Simulation summary

orthorhombic hafnium oxide in Pca21, defect pair of the hydrogen interstitial and a substitutional tantalum impurity at the hafnium site, charge -1, spin 1/2, about C1 symmetry, nucleus: Ta with 1 H at 1.82 Å and 7 O at 2.02 to 2.73 Å, part of the defect and with the most spin by PBEsol on HSE06 geometries (remark: transition-metal guests' couplings missed their lab check; the electron may be partly the host's own; the orbital term is left out, and may be large; the isotropic part lacks core polarization) → axial ¹⁸¹Ta hyperfine coupling b (A∥ = a + 2b) 53.1 MHz
O vacancy near the interface of amorphous SiO2 on rutile SnO2(101), 1.9 Å into the rutile SnO2 from interface 1, total charge 0, reaction: the O vacancy + H2 → 2 H on its cations by DFT-r2SCAN (remark: one path at one site in one model; the H2 is bound to the site; only H's modes are counted, with one too many at the saddle; not checked against measurements) → zero-point correction to the forward barrier (with hydrogen) -0.060 eV, zero-point correction to the forward barrier (with deuterium) -0.043 eV, zero-point correction to the reverse barrier (with hydrogen) -0.008 eV, zero-point correction to the reverse barrier (with deuterium) -0.005 eV, zero-point correction to the reaction energy (with hydrogen) -0.053 eV, zero-point correction to the reaction energy (with deuterium) -0.037 eV
interstitial H in amorphous In-W oxide (In:W = 14:1), mean over sites by HISS (remark: a learned potential made the glass; not checked against measurements; some of its traps are shallow in r2SCAN, and may ionise in a larger cell) → energy as a hydroxyl beside two trapped electrons less that as a hydride (charge -1) -0.45 eV
surface-hydroxylated (0001) α-Al2O3 (areal density of bridging OH = 15.3 nm⁻²), Al atom (bonded to 3 C, and to O of the surface) of intact adsorbed Al(iBu)3, adsorption density 0.73 nm⁻² by r2SCAN ΔSCF on r2SCAN+rVV10 geometries (remark: not checked against measurements) → core-level Al 2p3/2 binding-energy shift (relative to Al bonded to 3 C in gaseous Al(iBu)3) -2.00 eV, initial-state part of the Al 2p3/2 shift (relative to Al bonded to 3 C in gaseous Al(iBu)3) -1.08 eV, final-state (screening) part of the Al 2p3/2 shift (relative to Al bonded to 3 C in gaseous Al(iBu)3) -0.92 eV
Zn-doped SiGe (F-43m, 7.3×10²⁰ cm⁻³, 3.12% of Ge sites substituted), ordered alloy, neutral dopants in a periodic supercell, undoped r2SCAN lattice parameters, without SOC by TASK on r2SCAN geometries (remark: not checked against measurements; the Fermi level is uncertain) → Fermi level below the valence band edge 0.430 eV, Fermi level below the conduction band edge 1.351 eV
amorphous In-Ga-Zn-O (In:Ga:Zn = 3:1:1), O atom (bonded to 4 In; 2.75 Å from the defect) at an O vacancy with one H 3.9 Å away (charge +1; as H on metal; the missing O was bonded to 1 In and 3 Zn; the metals nearest to the vacant site are Zn at 2.0 Å, Zn at 2.1 Å, Zn at 2.4 Å, In at 2.5 Å and In at 3.0 Å) by DFT-r2SCAN (remark: not checked against measurements; a learned potential made the glass; without the cell's charged background, about 0.2 eV higher per unit of positive charge; with the core hole its sign may differ) → initial-state O 1s binding-energy shift (relative to its element's mean in the defect-free film) -0.12 eV, initial-state O 1s binding-energy shift (relative to the same atom without the defect) -0.13 eV
α-cristobalite SiO2(101) with 4.9 single silanols per nm², C atom (in C2H6NSb; bonded to 3 H and N; one of 2 alike) of the adsorbed product of the step O-Sb(NMe2)2* + H → O-Sb(NMe2)* + HNMe2 (earlier: Sb(NMe2)3 binds at O-H and loses NMe2 as HNMe2), coverage 0.61 per nm² by HSE06 ΔSCF on r2SCAN+rVV10 geometries (remark: not checked against measurements; the product may have lower forms; less sure, as electrons probably drifted into a level that the hole pulls down) → core-level C 1s binding-energy shift (relative to C bonded to 3 H and N in gaseous Sb(NMe2)3) -0.04 eV
Si4O5N2/Si(001), regular Si-Si bond with added 2 H (charge +2; 0.6 Å into the Si from the interface; nearest its centre are H at 0.7 Å, Si at 1.3 Å and O at 2.2 Å) in a stack by PBEsol on HSE06 geometries (remark: atoms' shifts narrowly missed their lab check; one small model of the interface) → initial-state O 1s binding-energy shift caused by the defect (one atom 3.4 Å from the defect's centre) 0.90 eV, initial-state N 1s binding-energy shift caused by the defect (one atom 3.5 Å from the defect's centre) 1.04 eV, initial-state Si 2p binding-energy shift caused by the defect (one atom 3.8 Å from the defect's centre) 0.71 eV, initial-state Si 2p binding-energy shift caused by the defect (one atom 4.2 Å from the defect's centre) 0.73 eV, initial-state Si 2p binding-energy shift caused by the defect (one atom 4.9 Å from the defect's centre) 1.20 eV, initial-state O 1s binding-energy shift caused by the defect (one atom 5.1 Å from the defect's centre) 0.97 eV
rhombohedral lanthanum aluminate in R-3c, defect pair of a substitutional nitrogen impurity at the oxygen site and a substitutional magnesium impurity at the aluminum site, charge +2, atom: N with 2 O at 1.46 to 1.51 Å, 1 Al at 1.84 Å and 2 La at 2.42 to 2.66 Å, part of the defect by HSE06 ΔSCF on r2SCAN geometries (remark: such values missed their lab check) → core-level N 1s binding-energy shift (relative to N on O's site at charge -1) 6.88 eV
interstitial H in amorphous In-Sn oxide (In:Sn = 9:1), 153-atom sample no. 6 by DFT-HSE06 (remark: a learned potential made the glass; the activation energy is too high, to judge by measurements on In-Ga-Zn oxides) → long-range migration barrier from the deepest site (charge +1) 1.47 eV
amorphous In-Ga-Zn-O (In:Ga:Zn = 2:1:1), O atom (bonded to 2 In, 1 Ga and 1 Zn; 3.45 Å from the defect) at an O vacancy with one H 2.6 Å away (charge -1; as H on metal; the missing O was bonded to 2 In and 2 Zn; the metals nearest to the vacant site are Zn at 1.6 Å, In at 1.9 Å, In at 2.1 Å, Zn at 2.5 Å and Zn at 3.5 Å) by LAK on r2SCAN geometries (remark: such values missed their lab check; a learned potential made the glass; metals trap two of the electrons, and in HSE06 such forms are almost never as stable as charge +1) → quadrupole coupling C_Q of ¹⁷O 1.38 MHz
gaseous Cr(CO)4(N2)⁺, quartet, cation of: tetracarbonyl(dinitrogen)chromium by ωB97X-D3(BJ) (remark: a ground state's spin is unsure) → Cr-C distance (center to ligand) 2.041 Å, Cr-N distance (center to ligand) 2.344 Å, smallest C-Cr-C angle 89 degrees, largest C-Cr-C angle 166 degrees, C-Cr-N angle 97 degrees